DFT results

formula	space group	case	functional	defect formation energy [eV]
TaWGeSi3	P4mm	W_Ta^{0} defect, 24-atom supercell, referenced to the pure elements	PET-OMAD-S (machine-learned potential)	0.29